First-principles data

[r2SCAN meta-GGA] ScNi5Al7 [Imm2]: Fermi-level DOS projected onto Sc 3d orbitals (per eV per Sc atom) = 0.64, Fermi-level DOS projected onto Ni 3d orbitals (per eV per Ni atom) = 0.40, Fermi-level DOS projected onto Al 3p orbitals (per eV per Al atom) = 0.22
[r2SCAN meta-GGA] Ti₄PtC₂ [Cmcm]: Fermi-level DOS projected onto Ti 3d orbitals (per eV per Ti atom) = 0.60, Fermi-level DOS projected onto Pt 5d orbitals (per eV per Pt atom) = 0.24, Fermi-level DOS projected onto C 2p orbitals (per eV per C atom) = 0.078